First-principles data

| Formula | Symmetry | Functional | ΔEf [eV per atom] |
|---|---|---|---|
| ThCr2Si2-type BaZn2P2 | - | DFT (r2SCAN) | -0.8 |
| AgFeOBr2 | Pca2_1, No. 29 | r²SCAN+U+rVV10 | -0.8 |